Calculated properties

At the DD-PBE0 on HSE06 geometries level, the (Cl_O + Al_Zr) complex in m-ZrO2 (charge -1, spin 1/2, on the O site with 3 Zr at a mean 2.09 Å, about C1 symmetry, nucleus: Zr with 7 O at 2.05 to 2.31 Å, 5.65 Å from the atom with the most spin) (remark: hardly checked against measurements for such a metal; the orbital term is left out, and may be large; the isotropic part lacks core polarization) shows an axial ⁹¹Zr hyperfine coupling b (A∥ = a + 2b) of 0.43 MHz.
At the PBEsol on HSE06 geometries level, the (Y_Zr + Al_Zr) complex in hafnium zirconium oxide (HfZrO4) [Pc, monoclinic] (polar orthorhombic phase, Hf and Zr in alternate (001) planes, charge -1, spin 1/2, about C1 symmetry, nucleus: Zr with 7 O at 2.06 to 2.25 Å, 3.6 Å from the atom with the most spin) (remark: this charge is never the stable one; the isotropic part lacks core polarization) shows an axial ⁹¹Zr hyperfine coupling b (A∥ = a + 2b) of -0.31 MHz.